Computed values

| formula | symmetry | method | density [g/cm³] | mean distance to the nearest neighbour [Å] | lattice constant a [Å] | lattice constant b [Å] | lattice constant c [Å] | mean distance from Pb to its 3 nearest neighbours [Å] |
|---|---|---|---|---|---|---|---|---|
| PbGeSe2 | Pmc21 | rVV10 | 6.625 | 2.676 | 4.172 | 4.471 | 11.77 | 2.993 |